DFT results

compound	system	method	remark	H binding energy (positive if bound) relative to interstitial H 4.9 Å into GaN, Fermi level at the GaN VBM [eV]	energy to release H into an interstitial site 4.9 Å into GaN, Fermi level mid-gap in GaN [eV]
F on N's site with added H near the interface of Si3N4 on the polar faces of GaN	interface 1 (Si3N4 on Ga-polar GaN(0001)), 1.2 Å into the GaN	r2SCAN	one site in one model; its depth differs with its charge; not checked against measurements	0.32	0.32